{"compound": "cubic PtZnSi", "space_group": "No. 216", "method": "vdW-DF-cx", "ΔE_f [eV/atom]": -0.34}
{"compound": "monoclinic Cu₂MgSiS₄", "space_group": "No. 7", "method": "hybrid DFT (HSE06)", "ΔE_f [eV/atom]": -0.86}
{"compound": "CsK2Bi", "space_group": "Immm", "method": "hybrid DFT (HSE06)", "ΔE_f [eV/atom]": -0.43}
{"compound": "orthorhombic MnCoNi₄", "space_group": "No. 25", "method": "vdW-DF2", "ΔE_f [eV/atom]": -0.01}
{"compound": "rhombohedral AlF₃", "method": "vdW-DF-C09", "ΔE_f [eV/atom]": -3.62, "experiment": "formation enthalpy = -1510.4 kJ/mol (hexagonal, 298 K)"}
{"compound": "orthorhombic InGaS₃", "space_group": "No. 36", "method": "rVV10", "ΔE_f [eV/atom]": -0.73}
{"compound": "monoclinic ZnSbO₂F", "space_group": "No. 11", "method": "MS-PBEl", "remark": "doubtful: it includes the strain energy of another functional's geometry", "ΔE_f [eV/atom]": -1.51}
{"compound": "rhombohedral AuPbAs", "space_group": "No. 160", "method": "MS2", "ΔE_f [eV/atom]": 0.31}